DFT results

MgCdSe2 [No. 26] by PBEsol → volume 27 Å³/atom
Ge4SSeTe2 [No. 160] by PBEsol → volume 27 Å³/atom
TiGaSi [No. 63], external pressure of 9 GPa by PBEsol → volume 14 Å³/atom
WMo [No. 131] by SCAN+rVV10 → volume 16 Å³/atom